Formula	Symmetry	Case	Functional	Remark	Result
Ba4RuO6	R-3c	-	r2SCAN meta-GGA	-	largest atomic moment 1.17 μB; magnetisation 0.00 T; lead of parallel spins over the best other order -3 meV per magnetic atom
scandium carbodiimide	R-3c	-	HSE06 hybrid DFT	-	calculated band gap 4.65 eV
Ca2AgTaO6	P21/m	Sb on Ta's site	the study of a defect (r²SCAN, against HSE06's band edges, with one trapped carrier's self-interaction removed)	-	defect's formation energy in mid-gap, under the growth that favours it -0.07 eV
LiSr4B3N6	Im-3m	neutral N-site vacancy	r²SCAN with the RPA's correction	-	energy of a vacancy of N with the RPA's correction 3.65 eV
Fe5Al6	Immm	-	r2SCAN meta-GGA	-	spin polarisation of the current, negative for the minority spin 0.00 %; lowest plasma frequency of any direction 1.62 eV; highest plasma frequency of any direction 2.85 eV; resistivity times mean free path 29.5 10⁻¹⁶ Ω m²; resistivity times mean free path, along the best axis 18.4 10⁻¹⁶ Ω m²; resistivity times mean free path, along the worst axis 53.2 10⁻¹⁶ Ω m²
Er2TeO6	P42/mnm	(110) surface	r2SCAN meta-GGA	-	surface energy 1.25 J/m2
YSbSe3	R3m	-	HSE06 hybrid DFT	-	calculated band gap 1.27 eV
La2FeGaO6	P2_1/c	gap: HSE06, wavelength: 589, thickness: 500	r²SCAN+U with independent particles and HSE06's gap, where absorption reaches 1 per μm	0.47 eV above the gap	photon energy at which absorption reaches 1 per μm 3.91 eV
HgAs2	P-3m1	-	r²SCAN+D4	-	density 7.09 g/cm³
Cu3Mn3Te8	R-3m	-	r2SCAN meta-GGA	-	volume 25.2 Å³/atom
Sc8C5	C2/m	-	r²SCAN+rVV10	-	bulk modulus 103 GPa
LiNbN2	Pnma	neutral N vacancy	r2SCAN meta-GGA	-	change of the net moment by a vacancy 0.00 μB